DFT results

[r²SCAN-D4/SMD//B3LYP-D4] reaction of the Ga2O3 model cluster Ga(OH)2(H2O)-OGa(OH)2(H2O) with two molecules of HF in water that breaks the Ga–O bond, 3 further explicit waters, etchant at 1 mol/L, its parts already together, a path on which the metal first binds the new group (remark: this method missed its lab check; includes the metal's uptake of water; the metal may hold too few waters; forms with a further bridge, which can be much lower, were left out): complexation free energy at 25 °C (reactant complex minus separated reactants) = -39.3 kJ/mol, Gibbs free energy of the first transition state (Ga-F bond formation) relative to the separated reactants at 25 °C = -25.3 kJ/mol, G(first intermediate) − G(separated reactants) at 25 °C (intermediate with the bond intact and a new non-water group on the metal) = -63.9 kJ/mol, Gibbs energy at 25 °C of the second transition state, where the gallium–fluorine bond forms, referenced to infinitely separated reactants = -39.3 kJ/mol, ΔG(separated reactants → Ga-O cleavage TS3) at 25 °C = -41.5 kJ/mol
[ωB97M-V/SMD//B3LYP-D4] reaction in which H2O2 in water oxidizes the aluminum–nitrogen bond of the AlN model cluster Al(OH)2(H2O)-NH2, 3 further explicit waters, etchant at 1 mol/L, multistep oxidation (remark: this method missed its lab check; includes the metal's uptake of water; the metal may hold too few waters): complexation free energy at 25 °C (reactant complex minus separated reactants) = 6.9 kJ/mol, G(TS1) − ΣG(isolated reactants) at 25 °C (Al–O bond formation and 2 H transfers) = 50.9 kJ/mol, ΔG(separated reactants → intermediate) at 25 °C, with the bond still intact and a new ligand other than water on the metal = 20.0 kJ/mol, Gibbs free energy of the product complex relative to the separated reactants at 25 °C = -88.3 kJ/mol
[ωB97M-V/C-PCM//B3LYP-D4] aqueous oxidation of the Si-H bond of Si-H on the dimer of a nine-atom cage cut from Si(100) and capped with H (a cluster model of silicon) by H2O2 with HCl, 3 further explicit waters, etchant at 1 mol/L, its parts already together, one-step oxidation (remark: this method missed its lab check): complexation free energy at 25 °C (reactant complex minus separated reactants) = 31.1 kJ/mol, Gibbs free energy of the product complex relative to the separated reactants at 25 °C = -388.8 kJ/mol
[LC-ωPBE-D3(BJ)/SMD//B3LYP-D4] Si–Ge bond cleavage in SiH2(GeH3)-GeH3 (a cluster model of SiGe) by OH⁻ in aqueous solution, no further explicit waters, etchant at 1 mol/L, associative path (remark: this method missed its lab check; with so few waters the separated reactants lie too high, so the etchant seems too reactive): complexation free energy at 25 °C (reactant complex minus separated reactants) = 17.2 kJ/mol, Gibbs free energy of the first transition state (Si-O bond formation) relative to the separated reactants at 25 °C = 33.3 kJ/mol, Gibbs free energy of the first intermediate (adduct) relative to the separated reactants at 25 °C = -0.8 kJ/mol, ΔG(isolated reactants → transition state 2) for cleavage of the Si–Ge bond at 25 °C = 5.7 kJ/mol, relative Gibbs energy ΔG of INT2 (bond cleaved, incoming group bound to the central atom, 25 °C, separated reactants as zero) = -28.2 kJ/mol, G_rel of the 3rd TS (H transfer, T = 25 °C, zero at separated reactants) = -10.7 kJ/mol